Simulation summary

At the DFT-r2SCAN level, the beryllium zinc sulfide BeZnS2 [P3m1, trigonal] (+2% [0001] uniaxial strain) shows a calculated E_g^dir of 3.598 eV.
According to GW (G0W0@LDA), cubic caesium potassium antimonide has a calculated E_g^dir of 1.508 eV. Experimentally, it has a band gap of 1.0 eV (cubic, p-type photocathode).
According to HSE06@PBE, HfSnTe4 [I-4] has a calculated E_g^dir of 1.060 eV.
At the DFT-PBEsol level, rhombohedral tetraaluminium tricarbide ((0001)-plane biaxial strain: -1.6%) shows a calculated E_g^dir of 1.924 eV.